otherwise clean Si(001)-2×1, with its top layer of Ge, reaction AsHC(CH3)3* → AsH* + H* + CH2C(CH3)2(g) (β-hydride elimination; the group's β H atom goes to a surface Ge atom that is three or more bonds from its site) at the two atoms of one dimer (Ge-AsHC(CH3)3 and Ge-H), 2.36 nm² cell / r2SCAN+rVV10 / length of the newly formed H-Ge bond in the product 1.54 angstrom